cubic perovskite RbHgF3, n-type carriers
functional: r2SCAN + spin-orbit coupling
remark: The undoped crystal's own electrons and holes change the coefficient by 10 μV/K or more up to 10¹⁸ per cm³ at 900 K, and the second set's often at heavier doping and lower temperature too. Those values hang on the gap, and on giving electrons and holes the same relaxation time. r2SCAN usually makes a gap too narrow. HSE06 gives these bands a gap of 2.21 eV
Seebeck coefficient S at T = 300 K and doping concentration 1e+18 cm⁻³: -366 μV/K
Seebeck coefficient S at T = 300 K and doping concentration 1e+19 cm⁻³: -180 μV/K
Seebeck coefficient S at T = 300 K and doping concentration 1e+20 cm⁻³: -52 μV/K

orthorhombic titanium dioxide in No. 62, n-type carriers
functional: r2SCAN + spin-orbit coupling
Seebeck coefficient S at T = 300 K and doping concentration 1e+18 cm⁻³: -675 μV/K
Seebeck coefficient S at T = 300 K and doping concentration 1e+19 cm⁻³: -477 μV/K
Seebeck coefficient S at T = 300 K and doping concentration 1e+20 cm⁻³: -282 μV/K
Seebeck coefficient S at T = 300 K and doping concentration 1e+21 cm⁻³: -106 μV/K

CNAS (Ca3Al3NbSi2O14), n-type carriers
functional: HSE06 + spin-orbit coupling
Seebeck coefficient S at T = 300 K and doping concentration 1e+18 cm⁻³: -720 μV/K
Seebeck coefficient S at T = 300 K and doping concentration 1e+19 cm⁻³: -522 μV/K
Seebeck coefficient S at T = 300 K and doping concentration 1e+20 cm⁻³: -324 μV/K
Seebeck coefficient S at T = 300 K and doping concentration 1e+21 cm⁻³: -131 μV/K

Ca2Ge3O8 in C2/m, holes
functional: r2SCAN + spin-orbit coupling
Seebeck coefficient S at T = 300 K and doping concentration 1e+18 cm⁻³: 782 μV/K
Seebeck coefficient S at T = 300 K and doping concentration 1e+19 cm⁻³: 584 μV/K
Seebeck coefficient S at T = 300 K and doping concentration 1e+20 cm⁻³: 386 μV/K
Seebeck coefficient S at T = 300 K and doping concentration 1e+21 cm⁻³: 192 μV/K